1. low-density a-InGaZnO4 (ρ = 5.24 g/cm³), O atom (bonded to 1 In and 3 Zn; 3.64 Å from the defect) at an O vacancy (charge +2; the missing O was bonded to 2 Ga and 1 Zn; nearest metals Zn at 1.7 Å, Ga at 2.6 Å, Ga at 2.8 Å, Ga at 3.6 Å and Ga at 3.7 Å): r²SCAN (remark: not checked against measurements; a learned potential made the glass; includes a lasting rearrangement of the glass; without the cell's charged background, about 0.2 eV higher per unit of positive charge; with the core hole its sign may differ) initial-state ΔBE(O 1s) vs. the O mean in the defect-free film 0.20 eV, ΔE_B(O 1s, initial state) with respect to the same site in the defect-free cell -0.13 eV